Computed values

formula	symmetry	theory	net spin moment [Bohr magnetons per atom]
SrFePdAs2	I-4m2, No. 119	DFT-r2SCAN	0.00
LiTlOs2O8	C2/m	DFT-r2SCAN	0.17
La8Bi3As3	C2	r2SCAN+rVV10	0.06
(NH4)2CrCl5·H2O	Pnma, No. 62	r2SCAN+U+rVV10	0.00
YMnSi2	Cmcm, No. 63	DFT-r2SCAN	0.00
Cs2Cu2NpSe4	C2/m, No. 12	r2SCAN+rVV10	0.00
Rb3Cr(O2)4	I-42m, No. 121	DFT-r2SCAN	0.08
CuCoMnTe3	P2_1/m, No. 11	r2SCAN+rVV10	0.28
Ni6InAs	P4/mmm, No. 123	DFT-r2SCAN	0.04
Fe3Pd12Ga	P4/mmm, No. 123	DFT-r2SCAN	0.84
Ca2MnCr2O8·2H2O	P-1, No. 2	r2SCAN+U	0.00
RbV2WO8	C2/m, No. 12	r2SCAN+U	0.00